* I4O3W2 (space group P-1): r2SCAN+rVV10 unit-cell parameter a 7.494 Å, unit cell dimension b 8.386 Å, lattice parameter c 9.363 Å
* HgS3Zn2 (space group Fdd2): PBEsol hole conductivity effective mass (directional harmonic mean) 0.278 mₑ, Hill shear modulus 27.18 GPa, aggregate Young's modulus Y (VRH) 72.42 GPa, ν (Hill average) 0.332, longitudinal sound velocity v_l (polycrystalline) 4.392 km s⁻¹
* lithium niobite (space group P63/mmc), cadmium incorporated on the niobium sublattice (Cd_{Nb}), on 1 of 8 sublattice sites: r2SCAN+rVV10 (remark: doubtful) net spin magnetisation per cell 0.214 μB, highest spin moment of any atom 0.030 μB
* full-Heusler Co2MnSn: r2SCAN density of states N(E) averaged over approximately E_F ± 0.4 eV 0.560 states/eV per atom, spin polarization near the Fermi level -1.81 %, highest spin moment of any atom 3.465 μB [observed: ordered moment = 3.6 μB (L2_1, for Mn)]
* Cd5S7Zn2 (space group Cm), neutral missing zinc atom (v_{Zn}) (site 2 of 2), 28-site supercell: HSE06 (remark: doubtful: the moment doesn't fit the electron count, so bands are partly filled on this k-mesh) theoretical largest energy gap near the Fermi level 1.669 eV, theoretical energy gap between occupied and unoccupied states 0.000 eV, net spin magnetisation per cell 1.5 μB, highest spin moment of any atom 0.357 μB
* Co2LaPSi (space group I4mm): r2SCAN bulk modulus B_0 112 GPa
* CuZn8(100) (space group I4/mmm), thickness t = 8.0 Å: HSE12s (remark: doubtful) density of states N(E) averaged over approximately E_F ± 0.2 eV 0.330 states/eV per atom
* L12 Pd3V: PET-OMat-S (machine-learned potential) lowest zone-center optical phonon frequency (negative if imaginary) 133.1 cm^-1
* C5MoTi4 (space group R-3m), hafnium incorporated on the titanium sublattice (Hf_{Ti}) (site 1 of 2), on 1 of 16 sublattice sites: HSE06 (remark: doubtful: it includes the strain energy of another functional's geometry) substitution energy E_sub 0.46 eV
* Ta7W (space group P-4m2): HSE06 density of states N(E) averaged over approximately E_F ± 0.4 eV 0.676 states/eV per atom
* IO2PbSb (space group Cmcm): MACE-MPA-0 (machine-learned potential) volume per atom 22.8 Å^3/atom
* CrV5(100) (space group Cmmm), thickness t = 10.4 Å: r2SCAN+rVV10 workfunction 4.83 eV
* Ca2AgGa6Sn (space group C222), Ti substituting for Ca, 1 in 6: HSE06 density of states N(E) averaged over approximately E_F ± 0.4 eV 0.265 states/eV per atom
* Bi2La6Zn (space group P-62m), aluminum incorporated on the zinc sublattice (Al_{Zn}), dopant: Al, 25%: HSE06 density of states N(E) averaged over approximately E_F ± 0.4 eV 0.915 states/eV per atom
* C2CuGaHf4 (space group P-6m2): r2SCAN+SOC density of states N(E) averaged over approximately E_F ± 0.4 eV 0.446 states/eV per atom
* Bi5SbS2Te7 (space group Cm), sheet, 1 layer: r2SCAN+D3(BJ) electron effective mass m* 0.18 mₑ
* iron(II) niobate (space group C2/m): HSE06 theoretical band gap E_g 3.09 eV [observed: FeNb2O6 (columbite, Pbcn): optical gap = 2.08 eV (Fe2+ to Nb5+ charge-transfer transition)]
* Ga3BN2As2 (space group Cm), neutral Ga vacancy (site 3 of 3), 32-atom cell: r2SCAN maximum displacement of a host atom from its unrelaxed position 0.473 Å
* Ag2S3Si (space group P21/c), platinum incorporated on the silver sublattice (Pt_{Ag}) (4-fold site), on 1 of 8 sublattice sites: r2SCAN+rVV10 net spin magnetisation per cell 1 μB, highest spin moment of any atom 0.359 μB
* AsLa2Te (space group R-3m): optB88-vdW density of states N(E) averaged over approximately E_F ± 0.2 eV 0.412 states/eV per atom, mean magnitude of the group velocity on the Fermi surface 5.929 10⁵ m/s
* Cr2Mn(0001) (space group P-3m1), thickness t = 12.2 Å: vdW-DF3-opt1 (remark: doubtful) workfunction 4.27 eV
* NbS6Sn2, neutral missing niobium atom (v_{Nb}) in a sheet, 36-site supercell: r2SCAN workfunction 6.65 eV
* Co5Pd3(11-20) (space group R3m), thickness t = 6.5 Å: MEAM (force field) surface energy γ 1.99 J/m2
* ordered In0.5Al0.5N (space group Pmn21), neutral missing indium atom (v_{In}) (site 2 of 2), 32 atoms per supercell, pure elements as reference: r2SCAN+D4 formation enthalpy 6.42 eV
* Ag2KPSe4(100) (space group I-42m), thickness t = 10.3 Å: HISS CBM depth below vacuum 3.19 eV
* CoCu2Pt(110) (space group P4mm), thickness t = 7.5 Å: HISS density of states N(E) averaged over approximately E_F ± 0.2 eV 0.275 states/eV per atom, spin polarization near the Fermi level -24.30 %, highest spin moment of any atom 2.447 μB
* PtSe3TeV (space group Pm), two-dimensional (2D) nanosheet, 2-layer stack: r2SCAN+D3(BJ) cleavage energy 0.47 J/m2
* AuCu4Sc5 (space group P4/mmm): PET-OMAD-S (machine-learned potential) bulk modulus B_0 94 GPa
* Al2CS (space group I-42d): r2SCAN+D3(BJ) (remark: doubtful) hole conductivity effective mass (directional harmonic mean) 0.520 mₑ
* Ba2PdCuN (space group P4/mmm), As substituting for N, 1 in 6: r2SCAN+SOC density of states N(E) averaged over approximately E_F ± 0.4 eV 0.246 states/eV per atom
* WCr2PtN (space group P4/mmm): HSE06 highest spin moment of any atom 2.338 μB
* K2AuCoO4 (space group Amm2): PBEsol theoretical band gap E_g 0.22 eV